Calculated properties

Within r2SCAN ΔSCF on r2SCAN+rVV10 geometries, a surface Zr atom (bonded to 6 O, and to N of the adsorbate; 1.1 Å below the adsorbate-free surface's top heavy atom) beside intact adsorbed Zr(NMe2)4 on hydroxylated m-ZrO<sub>2</sub>(-111) at a bridging OH coverage of 4.5 nm⁻² (coverage 0.75 per nm²) (remark: its lab check passed, but had no case like this; a bond of the surface opens; less sure for a transition metal in a compound) is found to have a core-level Zr 3d5/2 binding-energy shift (relative to the substrate's own line) of 0.24 eV, an initial-state part of the Zr 3d5/2 shift (relative to the substrate's own line) of 0.33 eV and a final-state (screening) part of the Zr 3d5/2 shift (relative to the substrate's own line) of -0.09 eV. Within HSE06 ΔSCF on r2SCAN+rVV10 geometries, a Zr atom (bonded to 4 Cl, and to 3 O of the surface) of intact adsorbed ZrCl4 on hydroxylated anatase TiO<sub>2</sub>(001) surface (4.7 terminal OH/nm²) (coverage 0.78 per nm²) (remark: not checked against measurements; the real surface's full reconstruction is left out; less sure for a transition metal in a compound) is found to have a core-level Zr 3d5/2 binding-energy shift (relative to Zr bonded to 4 Cl in gaseous ZrCl4) of -1.41 eV. Within RPBE ΔSCF on r2SCAN+rVV10 geometries, a Zr atom (in Cl3Zr; bonded to 3 Cl, and to 3 N of the surface) of the adsorbed product of the step N-H* + ZrCl4 → N-ZrCl3* + HCl on TiN(111), with a full layer of NH in the places of the next N (coverage 1.08 per nm²) (remark: not checked against measurements; an idealized termination; the product may have lower forms; less sure for a transition metal in a compound) is found to have a core-level Zr 3d5/2 binding-energy shift (relative to Zr bonded to 4 Cl in gaseous ZrCl4, after adding the adsorbate-free surface's work function) of -5.71 eV. Within HSE06 ΔSCF on r2SCAN+rVV10 geometries, a Zr atom (in C4H13N2OZr; bonded to O and 2 N, and to 2 O of the surface) of the adsorbed product of the step O-Zr(NMe2)3* + H2O → O-Zr(NMe2)2(OH)* + HNMe2 (earlier: Zr(NMe2)4 binds at O-H and loses NMe2 as HNMe2) on HfO<sub>2</sub>(-111) (monoclinic, hydroxylated, 2.3 terminal OH nm⁻² + 2.3 bridging OH nm⁻²) (coverage 0.76 per nm²) (remark: not checked against measurements; the product may have lower forms; less sure for a transition metal in a compound) is found to have a core-level Zr 3d5/2 binding-energy shift (relative to Zr bonded to 4 N in gaseous Zr(NMe2)4) of 0.98 eV. A Zr atom (in C2H6NZr; bonded to N, and to 4 O of the surface) of the adsorbed product of the step O-H* + (O)2Zr(NMe2)2* → (O)3Zr(NMe2)* + HNMe2 (earlier: Zr(NMe2)4 binds at O-H and loses NMe2 as HNMe2, then the grafted group loses NMe2 as HNMe2 to another O-H) on a-SiO<sub>2</sub> with OH coverage of 4.1 nm⁻² (coverage 0.69 per nm²) was studied in PBEsol ΔSCF on r2SCAN+rVV10 geometries (remark: not checked against measurements; one small patch, and a learned potential made the glass; the surface is metastable, as it has a lower form; the product may have lower forms; less sure for a transition metal in a compound), where its core-level Zr 3d5/2 binding-energy shift (relative to Zr bonded to 4 N in gaseous Zr(NMe2)4) equals 2.46 eV.